In<sub>2</sub>Al<sub>3</sub>PAs<sub>4</sub> (space group I-4m2), Ge substitutional on As (site 1 of 2), 1 in every 12 substituted
functional: HSE06
calculated maximum bandgap in the neighbourhood of the Fermi energy: 1.339 eV
calculated energy separation between the highest filled and lowest empty states: 0.000 eV